S on N's site next to a vacancy of B in BN in F-43m (charge -1, spin 1/2, about C3v symmetry, nucleus: B with 4 N at 1.51 to 1.60 Å, 3.52 Å from the atom with the most spin, mean of 3 alike) was studied in DD-PBE0 on HSE06 geometries, where its isotropic ¹¹B hyperfine coupling constant equals 0.15 MHz, its b(¹¹B) (A∥ = a + 2b) equals 1.47 MHz, its CQ(¹¹B) equals -0.80 MHz and its Voronoi spin population of the atom equals 0.007 electrons.